Computed values

At the PBEsol level, Ba₃Ru₂O₇ [No. 139] shows a density of states within about 0.4 eV of the Fermi level of 0.573 states/eV per atom, a spin polarisation near the Fermi level of -4.68 % and a largest spin moment on one atom of 0.710 μB.

According to PBEsol, Ba₂SrV₃O₉ [No. 164] has a density of states within about 0.4 eV of the Fermi level of 0.355 states/eV per atom.

According to r2SCAN, a neutral Cu-on-Hf antisite (8-fold site) in Hf5Cu3 [P4/mmm] (32-atom cell) has a density of states within about 0.4 eV of the Fermi level of 0.688 states/eV per atom.

According to AM05, Ta substituting for Nb in Ba3Nb2S7 [I4/mmm] (1 in 4) has a density of states within about 0.4 eV of the Fermi level of 0.266 states/eV per atom.

At the TPSS level, aluminum diboride [No. 191] shows a density of states within about 0.4 eV of the Fermi level of 0.138 states/eV per atom.

At the LDA level, CaRhSb₂ [No. 160] shows a density of states within about 0.4 eV of the Fermi level of 0.421 states/eV per atom.

At the WC level, a neutral V vacancy (next to 4 Al and 10 V) in V3Al [Cmmm] (36-atom cell) shows a density of states within about 0.4 eV of the Fermi level of 1.162 states/eV per atom.

At the r2SCAN+SOC level, a neutral Ru vacancy in RuPt2 [I4/mmm] (27-atom cell) shows a density of states within about 0.4 eV of the Fermi level of 1.151 states/eV per atom.